{"compound": "BaCuP", "space_group": "P63/mmc", "method": "PW91", "average DOS within approximately ±0.2 eV of the Fermi level [states/eV per atom]": 0.149}
{"compound": "Al3In3SbAs4P", "space_group": "Cm", "method": "SevenNet-0 (machine-learned potential)", "longitudinal wave velocity of the polycrystalline aggregate [km/s]": 4.310, "transverse sound velocity vt of the polycrystalline aggregate [km/s]": 2.219, "Debye temperature derived from elastic moduli [K]": 247.0}
{"compound": "SiCO4", "space_group": "C2221", "system": "(110) surface, 13.3 Å film", "method": "HSE06@PBE", "electron affinity [eV]": 4.90}
{"compound": "In2PSb(11-20) surface", "space_group": "R3m", "system": "6.6-Å-thick slab", "method": "PBE", "electron affinity [eV]": 4.53}
{"compound": "RbNaHI", "space_group": "P4mm", "method": "PBE", "formation enthalpy [eV per atom]": -0.79}
{"compound": "TaSi5C6", "space_group": "P3m1", "system": "neutral Si on the Ta site, 48-atom supercell", "method": "PBEsol", "average DOS within approximately ±0.4 eV of the Fermi level [states/eV per atom]": 0.128}
{"compound": "Pt3SSe5", "space_group": "Cm", "method": "PBE+D3(BJ)", "average spacing between adjacent layers [Å]": 4.807}
{"compound": "WZ aluminum arsenide", "system": "neutral missing Al atom, in the arsenic-rich limit, using a cell of 36 atoms", "method": "PBE", "remark": "doubtful: it includes the strain energy of another functional's geometry", "formation energy E_f [eV]": 2.78}